First-principles data

DFT (PBEsol) run on polar orthorhombic ZrO₂ (space group 29) with cation-site Er at 6.25% and compensating O vacancies on 1.56% of the O sublattice, (001) film at +2% biaxial strain, one quasi-random Zr30Er2O63 cell, uniform polarization reversal with the polar and spacer layers swapping roles (remark: not checked against measurements) finished: energy of the switched state referenced to the as-built state, dopants staying on the same sites = 9.1 meV per formula unit, switched charge density along c divided by two (P_s) = 41.7 μC/cm2
DFT (PBEsol) run on Hf₀.₅Zr₀.₅O₂:(La,F) in the polar Pca2₁ phase, 3.12% cation-site La and 1.56% anion-site F, stress-free, one quasi-random Zr16Hf15LaO63F cell, uniform polarization reversal with the polar and spacer layers swapping roles (remark: not checked against measurements) finished: energy of the switched state referenced to the as-built state, dopants staying on the same sites = 14.9 meV per formula unit, switched charge density along c divided by two (P_s) = 52.1 μC/cm2
DFT (PBEsol) run on polar orthorhombic (Pca21) Hf0.5Zr0.5O2 with Be on 3.12% of the cation sites and compensating vacancies on 1.56% of the O sites, (001) film at 0% biaxial strain, one quasi-random Zr16Hf15BeO63 cell, uniform polarization reversal with the polar and spacer layers swapping roles (remark: not checked against measurements) finished: energy of the switched state referenced to the as-built state, dopants staying on the same sites = 5.4 meV per formula unit, switched charge density along c divided by two (P_s) = 47.9 μC/cm2
DFT (PBEsol) run on ferroelectric orthorhombic Hf₀.₅Zr₀.₅O₂ (space group Pca21) with 6.25% of the anion sites occupied by Se, stress-free, one quasi-random Hf16Zr16O60Se4 cell, uniform polarization reversal through the tetragonal structure (remark: not checked against measurements; the tetragonal structure is no minimum here, so the path may pass by others) finished: energy of the switched state referenced to the as-built state, dopants staying on the same sites = 7.2 meV per formula unit, switched charge density along c divided by two (P_s) = 64.6 μC/cm2
r2SCAN meta-GGA run on polar orthorhombic ZrO₂ (space group 29) with cation-site Mg at 6.25% and compensating O vacancies on 3.12% of the O sublattice, (001) film at 0% biaxial strain, one quasi-random Zr30Mg2O62 cell, uniform polarization reversal through the tetragonal structure (remark: not checked against measurements; the polar phase is strongly distorted) finished: energy of the switched state referenced to the as-built state, dopants staying on the same sites = 1.4 meV per formula unit, switched charge density along c divided by two (P_s) = 42.2 μC/cm2
DFT (PBEsol) run on cation-codoped polar orthorhombic ZrO₂ containing Mg (6.25% of cation sites) and Mo (6.25% of cation sites), stress-free, one quasi-random Zr28Mg2Mo2O64 cell, uniform polarization reversal with the polar and spacer layers swapping roles (remark: not checked against measurements) finished: energy of the switched state referenced to the as-built state, dopants staying on the same sites = 4.3 meV per formula unit, switched charge density along c divided by two (P_s) = 53.1 μC/cm2
DFT (PBEsol) run on polar orthorhombic ZrO₂ (space group 29) with cation-site Be at 3.12% and compensating O vacancies on 1.56% of the O sublattice, (001) film at +2% biaxial strain, one quasi-random Zr31BeO63 cell, uniform polarization reversal through the tetragonal structure (remark: not checked against measurements; the tetragonal structure is distorted) finished: energy of the switched state referenced to the as-built state, dopants staying on the same sites = 0.7 meV per formula unit, switched charge density along c divided by two (P_s) = 40.1 μC/cm2
r2SCAN meta-GGA run on substoichiometric polar Pca2_1 ZrO₂ with uncompensated oxygen vacancies occupying 3.12% of the O sublattice, (001) film at -2% biaxial strain, Zr32O62 cell, uniform polarization reversal with the polar and spacer layers swapping roles (remark: not checked against measurements; an electronic state is unsure) finished: energy of the switched state referenced to the as-built state, dopants staying on the same sites = 9.7 meV per formula unit, switched charge density along c divided by two (P_s) = 59.5 μC/cm2
r2SCAN meta-GGA run on ZrO₂:(Y,Cl) in the polar Pca2₁ phase, 6.25% cation-site Y and 3.12% anion-site Cl, stress-free, one quasi-random Zr30Y2O62Cl2 cell, uniform polarization reversal with the polar and spacer layers swapping roles (remark: not checked against measurements) finished: energy of the switched state referenced to the as-built state, dopants staying on the same sites = 47.6 meV per formula unit, switched charge density along c divided by two (P_s) = 42.3 μC/cm2
r2SCAN+rVV10 run on cation-codoped polar orthorhombic HfO₂ containing La (9.38% of cation sites) and V (9.38% of cation sites), stress-free, one quasi-random Hf26La3V3O64 cell, uniform polarization reversal through the tetragonal structure (remark: not checked against measurements; the polar phase is strongly distorted) finished: energy of the switched state referenced to the as-built state, dopants staying on the same sites = 21.5 meV per formula unit, switched charge density along c divided by two (P_s) = 34.3 μC/cm2
r2SCAN+rVV10 run on cation-codoped polar orthorhombic HfO₂ containing Sc (12.5% of cation sites) and Mo (6.25% of cation sites), stress-free, one quasi-random Hf26Sc4Mo2O64 cell, uniform polarization reversal with the polar and spacer layers swapping roles (remark: not checked against measurements) finished: energy of the switched state referenced to the as-built state, dopants staying on the same sites = 1.4 meV per formula unit, switched charge density along c divided by two (P_s) = 49.4 μC/cm2
DFT-LDA run on cation-codoped polar orthorhombic ZrO₂ containing La (12.5% of cation sites) and W (6.25% of cation sites), stress-free, one quasi-random Zr26La4W2O64 cell, uniform polarization reversal through the tetragonal structure (remark: not checked against measurements; the tetragonal structure is distorted) finished: energy of the switched state referenced to the as-built state, dopants staying on the same sites = -4.4 meV per formula unit, switched charge density along c divided by two (P_s) = 47.3 μC/cm2